With r²SCAN+rVV10, we obtain for Ca-doped polar orthorhombic HfO2 (Pca2₁) with Ca on 3.12% of cation sites and charge-compensating vacancies on 1.56% of O sites ((111) film, -2% biaxial strain, Hf31CaO63 SQS cell, single domain, axis 1 = long axis, axis 3 ∥ P (fluorite reference)) (remark: not checked against measurements) a piezoelectric constant e33 of -1.69 C/m², a piezoelectric constant e31 of -1.05 C/m², a piezoelectric constant e32 of -1.55 C/m², a piezoelectric constant e15 of -0.11 C/m² and a piezoelectric constant e24 of 0.62 C/m². With HSE, we obtain for H interstitial in amorphous InGaZnO4 (mean over 9 sites with 2 In around the site, Fermi level at the conduction band minimum, against ½H2) (remark: a learned potential made the glass; not checked against measurements) a formation energy (charge -1, counting only the hydride at -1) of 1.10 eV.